Task: estimate the r²SCAN result for neutral Ca<sub>Au</sub> (next to 12 Au) in CaAu<sub>7</sub> in Fm-3m (in the calcium-rich limit, using a cell of 32 atoms) (remark: doubtful).
Answer: defect formation enthalpy ΔH<sub>f</sub> -2.66 eV

Q: What does LDA give for a neutral Cr vacancy (site 1 of 2) in Cr4SnSe8 in R-3m (26-atom cell, from the pure elements) (remark: doubtful: it includes the strain energy of another functional's geometry)?
A: The defect formation enthalpy ΔH<sub>f</sub> is 0.72 eV.

Task: estimate the PET-OMat-S (machine-learned potential) result for neutral V<sub>Al</sub> (8-fold site) in Fe<sub>2</sub>AlSi in Pm-3m (32-atom supercell, referenced to the pure elements).
Answer: defect formation enthalpy ΔH<sub>f</sub> 2.94 eV

Task: estimate the PET-OMat-S (machine-learned potential) result for a neutral Al vacancy (next to 12 Al, 1 Fe and 1 La) in LaFeAl11 in P-1 (26-atom cell, from the pure elements).
Answer: defect formation enthalpy ΔH<sub>f</sub> 0.93 eV

Task: estimate the LDA result for neutral Si<sub>Ge</sub> (site 2 of 2) in Si<sub>4</sub>CGe<sub>3</sub> in Pmm2 (32-atom supercell, referenced to the pure elements) (remark: doubtful: it includes the strain energy of another functional's geometry).
Answer: defect formation enthalpy ΔH<sub>f</sub> -0.01 eV

Task: estimate the r²SCAN result for neutral Rb<sub>Ca</sub> in Rb<sub>2</sub>CaMgBi<sub>2</sub> in P-4m2 (24-atom supercell, referenced to the pure elements).
Answer: defect formation enthalpy ΔH<sub>f</sub> 2.69 eV

Task: estimate the r²SCAN result for neutral V<sub>In</sub> in Mg<sub>3</sub>Rh<sub>2</sub>PdIn<sub>3</sub> in P-62m (27-atom supercell, referenced to the pure elements).
Answer: defect formation enthalpy ΔH<sub>f</sub> 1.86 eV

Task: estimate the optB88-vdW result for a neutral O interstitial in HfTa3C4 in Cmmm (32-atom cell, from the pure elements) (remark: doubtful: it includes the strain energy of another functional's geometry).
Answer: defect formation enthalpy ΔH<sub>f</sub> 1.63 eV

Q: What does LDA give for a neutral O vacancy (next to 1 Ga, 1 Sb and 1 Ta) in Ga2TaSbO8 in Cmmm (24-atom cell, from the pure elements) (remark: doubtful: it includes the strain energy of another functional's geometry)?
A: The defect formation enthalpy ΔH<sub>f</sub> is 3.96 eV.

Task: estimate the r²SCAN+D3(BJ)-ATM result for neutral V<sub>In</sub> (12-fold site) in Rh<sub>2</sub>In<sub>5</sub> in C2/m (in the rhodium-rich limit, using a cell of 28 atoms) (remark: doubtful: it includes the strain energy of another functional's geometry).
Answer: defect formation enthalpy ΔH<sub>f</sub> 0.46 eV

Task: estimate the HSE06 result for a neutral Se vacancy in ScSeS in P-1 (36-atom cell, from the pure elements) (remark: doubtful: it includes the strain energy of another functional's geometry).
Answer: defect formation enthalpy ΔH<sub>f</sub> 0.13 eV

Q: What does HSE06 give for a neutral Ni vacancy in MoPtNi4 in F-43m (24-atom cell, from the pure elements) (remark: doubtful: it includes the strain energy of another functional's geometry)?
A: The defect formation enthalpy ΔH<sub>f</sub> is 0.23 eV.

Q: What does HSE06 give for a neutral Ge vacancy in CdIn2GeN4 in I-42m (32-atom cell, from the pure elements) (remark: doubtful: it includes the strain energy of another functional's geometry)?
A: The defect formation enthalpy ΔH<sub>f</sub> is 9.01 eV.

Q: What does PET-MAD-S 1.6 (machine-learned potential) give for neutral V<sub>Y</sub> (next to 4 Al and 3 Au) in Y<sub>4</sub>Au<sub>3</sub>Al in Pmm2 (32-atom supercell, referenced to the pure elements)?
A: The defect formation enthalpy ΔH<sub>f</sub> is 2.56 eV.

Q: What does PBEsol give for neutral V<sub>Sc</sub> in Sc<sub>2</sub>InN in R-3m (28-atom supercell, referenced to the pure elements)?
A: The defect formation enthalpy ΔH<sub>f</sub> is 3.62 eV.

Q: What does r²SCAN give for neutral Li<sub>i</sub> in Al<sub>6</sub>N<sub>2</sub>P<sub>3</sub>As in Cm (36-atom supercell, referenced to the pure elements)?
A: The defect formation enthalpy ΔH<sub>f</sub> is 0.65 eV.

Q: What does PBEsol give for neutral V<sub>Pt</sub> (next to 8 Pt, 2 Sb and 2 Zn) in Pt<sub>6</sub>ZnSb in P4/mmm (32-atom supercell, referenced to the pure elements)?
A: The defect formation enthalpy ΔH<sub>f</sub> is 0.98 eV.

Q: What does SOGGA give for neutral V<sub>Ti</sub> (site 1 of 4) in Ti<sub>5</sub>Nb<sub>3</sub>C<sub>4</sub> in Cm (24-atom supercell, referenced to the pure elements) (remark: doubtful: it includes the strain energy of another functional's geometry)?
A: The defect formation enthalpy ΔH<sub>f</sub> is 4.87 eV.

Task: estimate the r²SCAN+SOC result for a neutral Te vacancy (site 4 of 4) in Cd3ZnTe4 in Pmc21 (32-atom cell, from the pure elements) (remark: doubtful: it includes the strain energy of another functional's geometry).
Answer: defect formation enthalpy ΔH<sub>f</sub> 2.97 eV

Q: What does HSE06 give for neutral V<sub>O</sub> in ScCu<sub>6</sub>O<sub>8</sub> in Fm-3m (30-atom supercell, referenced to the pure elements) (remark: doubtful: it includes the strain energy of another functional's geometry)?
A: The defect formation enthalpy ΔH<sub>f</sub> is 1.16 eV.

Task: estimate the r²SCAN result for neutral V<sub>Sn</sub> (site 5 of 5) in ordered Sn<sub>0.5</sub>Ge<sub>0.4</sub>Si<sub>0.1</sub> in Cm (30-atom supercell, referenced to the pure elements).
Answer: defect formation enthalpy ΔH<sub>f</sub> 2.72 eV

Q: What does PBEsol give for a neutral Cl vacancy in Ba3SiCl2 in Immm (30-atom cell, from the pure elements)?
A: The defect formation enthalpy ΔH<sub>f</sub> is 4.37 eV.

Task: estimate the rVV10 result for neutral V<sub>S</sub> (site 2 of 5) in ordered Hf<sub>0.2</sub>Ti<sub>0.8</sub>S<sub>2</sub> in P-3m1 (60-atom supercell, referenced to the pure elements).
Answer: defect formation enthalpy ΔH<sub>f</sub> 2.73 eV

Task: estimate the LDA result for neutral V<sub>As</sub> (site 2 of 2) in Ca<sub>8</sub>As<sub>5</sub>S in I-4 (28-atom supercell, referenced to the pure elements) (remark: doubtful: it includes the strain energy of another functional's geometry).
Answer: defect formation enthalpy ΔH<sub>f</sub> 1.66 eV